{"compound": "AgInGeTe4", "space_group": "No. 82", "method": "r2SCAN+rVV10 shifted to the HSE06 gap", "calculated E_onset − E_g [eV]": 0.15, "direct absorption onset at α = 10 μm⁻¹ [eV]": 1.92, "absorption coefficient at 589 nm from direct transitions [per μm]": 32, "ideal solar cell efficiency for a 0.5 μm thick absorber with direct absorption only [%]": 28.0}
{"compound": "ordered Cs1.5Rb0.5TeO3", "space_group": "No. 164", "method": "r2SCAN+rVV10", "electron DOS effective mass [m_e]": 2.5, "conduction-band effective DOS at room temperature [cm⁻³]": 9.8e+19, "energy offset of the second conduction band from the first [eV]": 0.69, "m_h* [m_e]": 4.6, "hole DOS effective mass [m_e]": 9.9, "effective DOS N_v (T = 300 K) [cm⁻³]": 7.8e+20}
{"compound": "Hf4ZnC2", "space_group": "No. 63", "method": "DFT-r2SCAN", "interband imaginary permittivity ε″ at 3 eV": 10, "interband imaginary permittivity ε″ at 5 eV": 7.9}
{"compound": "Ti5Ru4Pd", "space_group": "No. 123", "method": "DFT-r2SCAN", "shear elastic modulus [GPa]": 88.9, "tensile modulus [GPa]": 234, "transverse contraction ratio": 0.32, "crystal density [g/cm^3]": 8.51, "modulus of hydrostatic compression [GPa]": 214, "A^U": 0.16}
{"compound": "EuBi2O4Cl", "space_group": "No. 123", "method": "DFT-r2SCAN", "maximum spin moment within an atomic sphere [μB]": 6.00}
{"compound": "Co2Rh3", "space_group": "No. 71", "method": "DFT-r2SCAN", "net spin moment [μB/atom]": 0.00}
{"compound": "Ca2Pd2Zn3", "space_group": "C2/m", "method": "DFT-r2SCAN", "Drude plasma energy ħΩ_p [eV]": 4.95, "√⟨v_F²⟩ [×10⁵ m/s]": 6.37, "product of resistivity and mean free path [×10⁻¹⁶ Ω m²]": 13.9, "minimum unscreened plasma frequency [eV]": 4.16, "maximum plasma frequency [eV]": 5.31, "ρλ product along the best axis [×10⁻¹⁶ Ω m²]": 12.4}
{"compound": "Pd3Au", "space_group": "No. 44", "method": "DFT-r2SCAN", "resistivity × MFP, worst axis [×10⁻¹⁶ Ω m²]": 11.0, "transport spin polarisation [%]": 11}